First-principles data

[PBEsol ΔSCF on r2SCAN+rVV10 geometries] pristine Cu(100), O atom (bonded to Mo, and to Cu of the surface) of intact adsorbed MoO2Cl2, adsorption density 0.99 nm⁻² (remark: its lab check passed, but had no case like this; at best metastable, as a reacted form is lower): binding energy of the O 1s photoemission line (zero at the Fermi level, calibrated using one measured line) = 530.56 eV
[r2SCAN ΔSCF on r2SCAN+rVV10 geometries] hydroxyl-covered monoclinic HfO₂(1̄11) with OH densities of 2.3 nm⁻² (terminal) and 2.3 nm⁻² (bridging), surface O atom (bonded to 2 Hf, and to Ta of the adsorbate; 0.6 Å below the adsorbate-free surface's top heavy atom) beside the adsorbed product of the step O-Ta(NMe2)4* + H2O → O-Ta(NMe2)3(OH)* + HNMe2 (earlier: Ta(NMe2)5 binds at O-H and loses NMe2 as HNMe2), adsorption density 0.76 nm⁻² (remark: its lab check passed, but had no case like this; the product may have lower forms): binding energy Eb of the oxygen 1s level with respect to the vacuum level of the surface without adsorbates (calibrated to one measured line) = 535.13 eV, binding energy offset of the oxygen 1s photoemission peak from the substrate's own peak = -0.07 eV, O 1s core-level shift excluding final-state screening, relative to the same line of the substrate = -0.02 eV, O 1s core-level shift from the substrate line (final-state part only) = -0.05 eV
[r2SCAN ΔSCF on r2SCAN+rVV10 geometries] hydroxylated w-ZnO(0001) with a bridging OH coverage of 5.6 nm⁻², surface O atom (bonded to H and Zn; accepting an H bond from O; 0.2 Å above the adsorbate-free surface's top heavy atom) beside the adsorbed product of the step O-H* + SnBr4 → O-SnBr3* + HBr, adsorption density 0.92 nm⁻² (remark: its lab check passed, but had no case like this; the slab has an unscreened polarization field; the slab's own field lowers the top's lines by roughly 0.2 eV against the substrate's; the product may have lower forms): binding energy Eb of the oxygen 1s level with respect to the vacuum level of the surface without adsorbates (calibrated to one measured line) = 534.29 eV, binding energy offset of the oxygen 1s photoemission peak from the substrate's own peak = 1.02 eV, O 1s core-level shift excluding final-state screening, relative to the same line of the substrate = -0.03 eV
[r2SCAN ΔSCF on r2SCAN+rVV10 geometries] hydroxylated h-La₂O₃(0001) with 10.0 OH nm⁻², O atom (in C4H10AlO; bonded to C and Al, and to La of the surface; accepting 2 H bonds from O) of the adsorbed product of the step O-H* + AlMe2(OiPr) → O-AlMe(OiPr)* + CH4, adsorption density 0.83 nm⁻² (remark: its lab check passed, but had no case like this; one of several forms of this termination; the surface is metastable, as it has a lower form; the product may have lower forms; a little less sure, as it converged slowly): binding energy Eb of the oxygen 1s level with respect to the vacuum level of the surface without adsorbates (calibrated to one measured line) = 535.03 eV
[HSE06 ΔSCF on r2SCAN+rVV10 geometries] clean (111) facet of bixbyite-structured Y₂O₃, surface O atom (bonded to H and 3 Y; 0.2 Å above the adsorbate-free surface's top heavy atom) beside reacted HBr (split into Br (on Y) and H (on O)), adsorption density 0.52 nm⁻² (remark: its lab check passed, but had no case like this; other products may be lower): binding energy Eb of the oxygen 1s level with respect to the vacuum level of the surface without adsorbates (calibrated to one measured line) = 536.39 eV, binding energy offset of the oxygen 1s photoemission peak from the substrate's own peak = 2.64 eV
[LAK ΔSCF on r2SCAN geometries] amorphous HfO₂ sandwiched between TiN(001) electrodes, O atom (bonded to 3 Hf at 2.04 to 2.28 Å; 3.4 Å from the defect's centre; 5.2 Å into the amorphous HfO2 from the electrode's outer plane) at N on O's site (2.4 Å into the amorphous HfO2 from the electrode's outer plane) in a stack (remark: atoms' shifts narrowly missed their lab check; one small model of the interface; the stack has a lower, rebuilt form; includes a wider rearrangement of the stack; the oxide's binding energies are probably too high): O 1s CEBE (zero at EF, scale calibrated to one measured line) = 531.32 eV
[HSE06 ΔSCF on r2SCAN+rVV10 geometries] hydroxylated anatase TiO2(001), with 4.7 terminal OH per nm², O atom (in C4H11O3Ti; bonded to C and Ti) of the adsorbed product of the step O-Ti(OEt)3* + H2O → O-Ti(OH)(OEt)2* + EtOH (earlier: Ti(OEt)4 monomer binds at O-H and loses OEt as EtOH), coverage 0.78 per nm² (remark: its lab check passed, but had no case like this; the real surface's full reconstruction is left out; the product may have lower forms): binding energy Eb of the oxygen 1s level with respect to the vacuum level of the surface without adsorbates (calibrated to one measured line) = 536.47 eV, binding energy offset of the oxygen 1s photoemission peak from the substrate's own peak = 0.71 eV
[r2SCAN ΔSCF] a-SiO₂ between two Ru(0001) contacts (1.1 extra O/nm²), O atom (bonded to 1 Si at 1.60 Å and 1 Ti at 1.85 Å with an angle of 140°; bonded to the added Ti; 3.4 Å into the amorphous SiO2 from the electrode's outer plane) at Ti on Si's site (2.6 Å into the amorphous SiO2 from the electrode's outer plane) in a stack (remark: atoms' shifts narrowly missed their lab check; one small model of the interface; the oxide's binding energies are probably too high): O 1s CEBE (zero at EF, scale calibrated to one measured line) = 530.79 eV
[RPBE ΔSCF on r2SCAN+rVV10 geometries] O-covered Pt(111) (0.25 ML, fcc sites, 2×2), O atom (in C8H10O2Ru; bonded to C; the higher in binding energy of 2 such) of the adsorbed product of the step Ru(dmbd)(CO)3 → Ru(dmbd)(CO)2* + CO* (dmbd = 2,3-dimethylbutadiene), adsorption density 0.94 nm⁻² (remark: its lab check passed, but had no case like this; the program warned about the relaxation's electronic state; the product may have lower forms): binding energy of the O 1s photoemission line (zero at the Fermi level, calibrated using one measured line) = 531.36 eV
[PBEsol ΔSCF on r2SCAN geometries] amorphous Ta2O5 between TiN(001) electrodes with 5.2 more O per nm², added O atom (bonded to 2 Ti at 1.82 to 1.95 Å and 1 Ta at 2.18 Å; 1.8 Å into the amorphous Ta2O5 from the electrode's outer plane) at interstitial O (1.8 Å into the amorphous Ta2O5 from the electrode's outer plane) in a stack (remark: atoms' shifts narrowly missed their lab check; one small model of the interface; includes a wider rearrangement of the stack; the oxide's binding energies are probably too high): O 1s CEBE (zero at EF, scale calibrated to one measured line) = 530.02 eV
[r2SCAN ΔSCF on r2SCAN+rVV10 geometries] SiO₂(101) (α-cristobalite, single SiOH: 4.9 nm⁻²), surface O atom (bonded to H and Si, and to Hf of the adsorbate; donating an H bond to O; level with the adsorbate-free surface's top heavy atom) beside the adsorbed product of the step O-HfCl3* + H → O-HfCl2* + HCl (earlier: HfCl4 binds at O-H and loses Cl as HCl), adsorption density 0.61 nm⁻² (remark: its lab check passed, but had no case like this; the product may have lower forms): binding energy Eb of the oxygen 1s level with respect to the vacuum level of the surface without adsorbates (calibrated to one measured line) = 539.40 eV, binding energy offset of the oxygen 1s photoemission peak from the substrate's own peak = 1.43 eV, O 1s core-level shift excluding final-state screening, relative to the same line of the substrate = 1.37 eV, O 1s core-level shift from the substrate line (final-state part only) = 0.06 eV
[HSE06 ΔSCF on r2SCAN+rVV10 geometries] hydroxylated β-Ga2O3(010), with 5.8 terminal OH and 5.8 bridging OH per nm², surface O atom (bonded to Mo of the adsorbate; accepting an H bond from O; 1.6 Å above the adsorbate-free surface's top heavy atom) beside reacted MoF6 (split into F5MoO (with O from the slab, on Ga) and F (on Ga)), coverage 0.73 per nm² (remark: its lab check passed, but had no case like this; other products may be lower): binding energy Eb of the oxygen 1s level with respect to the vacuum level of the surface without adsorbates (calibrated to one measured line) = 536.83 eV, binding energy offset of the oxygen 1s photoemission peak from the substrate's own peak = 1.07 eV
[r2SCAN ΔSCF on r2SCAN+rVV10 geometries] bare W(110), O atom (bonded to H and C, and to W of the surface) of intact adsorbed CF3COOH, coverage 0.88 per nm² (remark: its lab check passed, but had no case like this): binding energy of the O 1s photoemission line (zero at the Fermi level, calibrated using one measured line) = 533.52 eV
[HSE06 ΔSCF on r2SCAN+rVV10 geometries] amorphous Al2O3 with 7.2 OH per nm², surface O atom (bonded to 3 Al; accepting an H bond from N; 2.5 Å below the adsorbate-free surface's top heavy atom) beside reacted ZrCp(NMe2)3 (turned into C11H24N3Zr (with H from the slab, on O)), coverage 0.45 per nm² (remark: its lab check passed, but had no case like this; one small patch, and a learned potential made the glass; the surface is metastable, as it has a lower form; other products may be lower): binding energy Eb of the oxygen 1s level with respect to the vacuum level of the surface without adsorbates (calibrated to one measured line) = 535.38 eV, binding energy offset of the oxygen 1s photoemission peak from the substrate's own peak = -0.61 eV
[r2SCAN ΔSCF on r2SCAN+rVV10 geometries] bare Si0.5Ge0.5(100), with buckled dimers (p(2×2)), O atom (bonded to C, and to Si of the surface) of intact adsorbed CO2, coverage 0.82 per nm² (remark: one random arrangement of the alloy): binding energy Eb of the oxygen 1s level with respect to the vacuum level of the surface without adsorbates (calibrated to one measured line) = 536.54 eV
[r2SCAN ΔSCF on r2SCAN+rVV10 geometries] fluorinated bixbyite In₂O₃(111) surface (3.4 bridging F/nm²), surface O atom (bonded to Mo of the adsorbate; 3.0 Å above the adsorbate-free surface's top heavy atom) beside reacted MoF6 (split into F5MoO (with O from the slab, on In) and F (on In)), adsorption density 0.56 nm⁻² (remark: its lab check passed, but had no case like this; other products may be lower; less sure, as electrons probably drifted into a level that the hole pulls down): binding energy Eb of the oxygen 1s level with respect to the vacuum level of the surface without adsorbates (calibrated to one measured line) = 537.59 eV, binding energy offset of the oxygen 1s photoemission peak from the substrate's own peak = 2.20 eV, O 1s core-level shift from the substrate line (final-state part only) = 0.17 eV